Calculated properties

4H-silicon carbide, Mg_{Si}–H_{i} center, 4H polytype, charge +1, spin 1, on the quasi-cubic site of Si, about Cs symmetry, nucleus: Si with 4 C at 1.87 to 1.89 Å, 1.87 Å from the atom with the most spin, mean of 2 alike | PBEsol on HSE06 geometries (remark: the isotropic part lacks core polarization) | Si-29 contact hyperfine constant: 6.54 MHz | axial component b of the ²⁹Si hyperfine tensor (A∥ = a + 2b): -0.61 MHz
diamond cubic silicon, Sb_{Si}–V_{Si} center, charge -2, spin 1/2, about D3d symmetry, nucleus: Si with 4 Si at 2.36 to 2.39 Å, 2.39 Å from the atom with the most spin, mean of 6 alike | HSE06 (remark: probably depends on the cell's size; sensitive to the k-mesh; rough, as it's sensitive to the k-mesh; the isotropic part lacks core polarization) | Si-29 contact hyperfine constant: -13.2 MHz | axial component b of the ²⁹Si hyperfine tensor (A∥ = a + 2b): -2.65 MHz
beta-silicon nitride in P63/m, Ti_{Si}–H_{i} center, charge 0, spin 1/2, about Cs symmetry, nucleus: Si with 4 N at 1.67 to 1.74 Å, 3.2 Å from the atom with the most spin | DD-PBE0 on HSE06 geometries (remark: the isotropic part lacks core polarization) | Si-29 contact hyperfine constant: -32.0 MHz | axial component b of the ²⁹Si hyperfine tensor (A∥ = a + 2b): -1.93 MHz